Computed values

| crystal | space group | method | calculated absorption edge offset above E_g [eV] | photon energy at which the direct absorption coefficient reaches 10 μm⁻¹ [eV] | coefficient of direct absorption for 589 nm light [per μm] | ideal PCE at 0.5 μm absorber thickness (direct transitions only) [%] |
|---|---|---|---|---|---|---|
| NaAg₂AuCl₈ | P2/m, no. 10 | r²SCAN+rVV10 shifted to the HSE06 gap | 0.07 | 1.69 | 0.60 | 22.4 |
| Fr₂AuAs | Cmcm, no. 63 | r²SCAN+rVV10 shifted to the HSE06 gap | 0.29 | 1.89 | 13 | 26.3 |
| YAgCr2O8 | I-4 | r²SCAN shifted to the HSE06 gap | 0.20 | 2.83 | 0.00 | 8.6 |
| SrCaMgP₂ | Cmc2₁, no. 36 | r²SCAN+rVV10 shifted to the HSE06 gap | 0.51 | 2.94 | 0.59 | 14.0 |
| Sr₂LuReO₆ | P2₁/c, no. 14 | r²SCAN shifted to the HSE06 gap | 0.06 | 1.63 | 0.47 | 27.5 |
| TlNpTiO₆ | P312, no. 149 | r²SCAN shifted to the HSE06 gap + spin-orbit coupling | 0.15 | 3.15 | 1.1 | 19.4 |
| PdTeIBr | P-1 | r²SCAN+rVV10 shifted to the HSE06 gap | 0.42 | 1.51 | 43 | 18.7 |
| Sr₂UO₂N₂ | I4/mmm, no. 139 | r²SCAN shifted to the HSE06 gap | 0.33 | 2.61 | 0.00 | 9.9 |